DFT results

PBE0-D3(BJ)//ωB97X-D3(BJ) run on gas-phase dissociative ionization e⁻ + Ru(MeCp)(dmpd) → Ru(MeCp)⁺ + dmpd + 2 e⁻, dmpd: 2,4-dimethylpentadienyl (remark: not checked against measurements) finished: thermodynamic threshold energy at 0 K = 10.61 eV
r2SCAN-D4//ωB97X-D3(BJ) run on the gas-phase dissociative electron attachment e⁻ + Ta(NEt2) → Ta⁻ + NEt2 (remark: not checked against measurements; an atom's spin-orbit lowering may be too small) finished: thermodynamic threshold energy at 0 K = 3.43 eV
B2GP-PLYP-D3(BJ)//ωB97X-D3(BJ) run on the gas-phase dissociative electron attachment e⁻ + S(O)H → SO + H⁻ (remark: not checked against measurements) finished: thermodynamic threshold energy at 0 K = 1.83 eV
ωB97M-V//ωB97X-D3(BJ) run on dissociative electron attachment to gas-phase CoClBr2 yielding CoBr2⁻ + Cl (remark: not checked against measurements) finished: thermodynamic threshold energy at 0 K = -1.02 eV
B2GP-PLYP-D3(BJ)//ωB97X-D3(BJ) run on dissociative electron attachment to gas-phase TaF2(NH2) yielding TaF(NH2)⁻ + F (remark: not checked against measurements; a ground state's spin is unsure) finished: thermodynamic threshold energy at 0 K = 5.88 eV
CCSD(T)//ωB97X-D3(BJ) run on gas-phase negative-ion formation process ScF + e⁻ → F⁻ + Sc (remark: not checked against measurements) finished: thermodynamic threshold energy at 0 K = 2.93 eV
r2SCAN-D4//ωB97X-D3(BJ) run on gas-phase dissociative ionization e⁻ + HfCp2Me → HfCpMe + Cp⁺ + 2 e⁻ (remark: not checked against measurements) finished: thermodynamic threshold energy at 0 K = 12.84 eV
PBE0-D3(BJ)//ωB97X-D3(BJ) run on the gas-phase dissociative ionization e⁻ + SiHI → SiH⁺ + I + 2 e⁻ (remark: not checked against measurements) finished: thermodynamic threshold energy at 0 K = 11.13 eV
ωB97M-V//ωB97X-D3(BJ) run on electron-induced dipolar dissociation of gaseous WF2Cl into Cl⁻ and WF2⁺ (remark: not checked against measurements) finished: thermodynamic threshold energy at 0 K = 8.99 eV
r2SCAN-D4//ωB97X-D3(BJ) run on dissociative electron attachment to gas-phase CHFCl2 yielding CFCl2⁻ + H (remark: not checked against measurements) finished: thermodynamic threshold energy at 0 K = 1.94 eV
ωB97M-V//ωB97X-D3(BJ) run on gas-phase dissociative electron attachment e⁻ + GeHMeCl → GeHCl⁻ + CH3 (remark: not checked against measurements) finished: thermodynamic threshold energy at 0 K = 0.47 eV
ωB97M-V//ωB97X-D3(BJ) run on the gas-phase dissociative ionization e⁻ + HfCl4(NH3) → HfCl4 + NH3⁺ + 2 e⁻ (remark: not checked against measurements) finished: thermodynamic threshold energy at 0 K = 11.10 eV
B2GP-PLYP-D3(BJ)//ωB97X-D3(BJ) run on gas-phase dissociative electron attachment e⁻ + GaMe(iBu) → GaMe + iBu⁻ (remark: not checked against measurements) finished: thermodynamic threshold energy at 0 K = 1.31 eV
ωB97M-V//ωB97X-D3(BJ) run on dissociative electron ionisation of an isolated ZrF4(CO) molecule into ZrF3(CO)⁺, atomic fluorine and 2 outgoing electrons (remark: not checked against measurements) finished: thermodynamic threshold energy at 0 K = 13.64 eV
CCSD(T)//ωB97X-D3(BJ) run on the gas-phase dissociative electron attachment e⁻ + Al(SH)2 → Al(SH) + SH⁻ (remark: not checked against measurements) finished: thermodynamic threshold energy at 0 K = -0.01 eV
ωB97M-V//ωB97X-D3(BJ) run on gas-phase dissociative electron attachment e⁻ + Al(tBu)3 → Al(tBu)2⁻ + tBu (remark: not checked against measurements) finished: thermodynamic threshold energy at 0 K = 1.76 eV
PBE0-D3(BJ)//ωB97X-D3(BJ) run on dissociative electron attachment to gas-phase ZnHF yielding F⁻ and ZnH (remark: not checked against measurements) finished: thermodynamic threshold energy at 0 K = 2.08 eV
B2GP-PLYP-D3(BJ)//ωB97X-D3(BJ) run on electron-induced dipolar dissociation of gaseous TaCl(OH) into Cl⁻ and Ta(OH)⁺ (remark: not checked against measurements; a ground state's spin is unsure) finished: thermodynamic threshold energy at 0 K = 8.52 eV
B2GP-PLYP-D3(BJ)//ωB97X-D3(BJ) run on gas-phase dipolar dissociation e⁻ + CrO2Cl(NH2) → CrO2Cl⁻ + NH2⁺ + e⁻ (remark: not checked against measurements; the double hybrid and the other functionals disagree) finished: thermodynamic threshold energy at 0 K = 12.20 eV
ωB97M-V//ωB97X-D3(BJ) run on gas-phase dissociative electron attachment e⁻ + Sn(OH)(dmap) → Sn(OH) + dmap⁻, dmap: 1-dimethylamino-2-propoxo (remark: not checked against measurements) finished: thermodynamic threshold energy at 0 K = 2.38 eV
PBE0-D3(BJ)//ωB97X-D3(BJ) run on gas-phase dissociative ionization e⁻ + EtCpH → C6H7⁺ (SMILES [CH2]C1=CC=CC1) + CH3 + 2 e⁻, parent molecule: 1-ethylcyclopentadiene finished: thermodynamic threshold energy at 0 K = 9.79 eV
ωB97M-V//ωB97X-D3(BJ) run on gas-phase dissociative ionization e⁻ + TiCl(OMe)3 → Ti(OMe)3⁺ + Cl + 2 e⁻ (remark: not checked against measurements) finished: thermodynamic threshold energy at 0 K = 10.92 eV
ωB97M-V//ωB97X-D3(BJ) run on gas-phase dissociative ionization e⁻ + SH(OMe) → SH + OCH3⁺ (rearranged) + 2 e⁻ (remark: not checked against measurements) finished: thermodynamic threshold energy at 0 K = 9.71 eV
r2SCAN-D4//ωB97X-D3(BJ) run on the gas-phase dissociative ionization e⁻ + CHBr → CH + Br⁺ + 2 e⁻ (remark: a ground state's spin is unsure) finished: thermodynamic threshold energy at 0 K = 15.48 eV
r2SCAN-D4//ωB97X-D3(BJ) run on the gas-phase dissociative electron attachment e⁻ + ZnCl2(CO) → ZnCl2⁻ + CO (remark: not checked against measurements) finished: thermodynamic threshold energy at 0 K = -1.01 eV
r2SCAN-D4//ωB97X-D3(BJ) run on gas-phase dissociative electron attachment e⁻ + Zr(NMe2)4 → Zr(NMe2)3 + NMe2⁻ (remark: not checked against measurements) finished: thermodynamic threshold energy at 0 K = 3.11 eV
B2GP-PLYP-D3(BJ)//ωB97X-D3(BJ) run on the gas-phase dissociative ionization e⁻ + OsO2Cl → OsO2⁺ + Cl + 2 e⁻ (remark: not checked against measurements) finished: thermodynamic threshold energy at 0 K = 13.97 eV
r2SCAN-D4//ωB97X-D3(BJ) run on the gas-phase dissociative ionization e⁻ + S2F10 → SF5⁺ + SF5 + 2 e⁻, parent molecule: disulfur decafluoride (remark: not checked against measurements) finished: thermodynamic threshold energy at 0 K = 11.21 eV
ωB97M-V//ωB97X-D3(BJ) run on the gas-phase dissociative ionization e⁻ + n-C4F9 → 1-C4F8⁺ + F + 2 e⁻, parent molecule: nonafluorobutyl radical (remark: not checked against measurements) finished: thermodynamic threshold energy at 0 K = 12.66 eV
PBE0-D3(BJ)//ωB97X-D3(BJ) run on gas-phase dissociative ionization e⁻ + Al(EtCp)Me2 → AlMe2 + EtCp⁺ + 2 e⁻ (remark: not checked against measurements; a ground state's spin is unsure) finished: thermodynamic threshold energy at 0 K = 11.08 eV
ωB97M-V//ωB97X-D3(BJ) run on gas-phase dissociative ionization e⁻ + InMeF2 → InF2 + CH3⁺ + 2 e⁻ (remark: not checked against measurements) finished: thermodynamic threshold energy at 0 K = 12.49 eV
ωB97M-V//ωB97X-D3(BJ) run on gas-phase dissociative ionization e⁻ + CpH → Cp + H⁺ + 2 e⁻, parent molecule: cyclopentadiene finished: thermodynamic threshold energy at 0 K = 16.89 eV